DFT results

Q: What does PBEsol give for Al1 In3 O6 (#146)?
A: The formation energy is -1.99 eV/atom.

Q: What does PET-OMat-S (machine-learned potential) give for Ge2 Hg3 Mg1 Se8 (#5)?
A: The formation energy is -0.37 eV/atom.

Task: estimate the SevenNet-l3i5 (machine-learned potential) result for Zr2InC MAX phase.
Answer: formation energy -0.73 eV/atom

Q: What does rev-vdW-DF2 give for Nb1 Se1 Te1 (#164) (remark: doubtful: it includes the strain energy of another functional's geometry)?
A: The formation energy is -0.63 eV/atom.

Task: estimate the PBE result for Cs4 S4 Sn1 (#215) (remark: doubtful: it includes the strain energy of another functional's geometry).
Answer: formation energy -0.93 eV/atom

Q: What does rev-vdW-DF2 give for Mo1 S4 Ta1 (#8) (remark: doubtful: it includes the strain energy of another functional's geometry)?
A: The formation energy is -1.15 eV/atom.

Task: estimate the PBEsol result for a freestanding sheet of Ga2 In6 S5 Se3.
Answer: formation energy -0.53 eV/atom

Q: What does PET-OMat-S (machine-learned potential) give for a freestanding sheet of Hf1 Sn4 Te16 Zr3?
A: The formation energy is -0.47 eV/atom.